DFT results

Task: estimate the r2SCAN meta-GGA result for Ru substituting for Ta (site 1 of 2) in BiTaO4 (P-1) (1 in 4).
Answer: substitution energy 7.5 eV